{"compound": "hexagonal La₂O₃", "space_group": "P3̄m1", "system": "Zr_La defect, charge 0, spin 1/2, about Cs symmetry, nucleus: La with 7 O at 2.37 to 2.95 Å, 3.57 Å from the atom with the most spin, mean of 2 alike", "method": "hybrid DFT (HSE06)", "remark": "hardly checked against measurements for such a metal; this charge is never the stable one; the isotropic part lacks core polarization", "¹³⁹La isotropic hyperfine coupling constant [MHz]": -9.47, "¹³⁹La dipolar hyperfine term A_dip (A∥ = A_iso + 2A_dip) [MHz]": 4.63}